Simulation summary

Crystal & Space group & Case & Functional & Interatomic separation r(Mg-Ge) for the 4 Ge atoms closest to Mg [Å] & Stretching force constant between magnesium and each of its 4 nearest germanium atoms [eV/Å²] & Mg–Ge distance (5th to 10th nearest Ge atoms) [Å] & Bond-stretching force constant k between Mg and its 5th through 10th closest Ge atoms [eV/Å²] \\
\hline
diamond-cubic Ge & Fd-3m & Mg interstitial (Mg_i), charge state +2 & HSE06 & 2.60 & 4.1 & 2.89 & 1.7 \\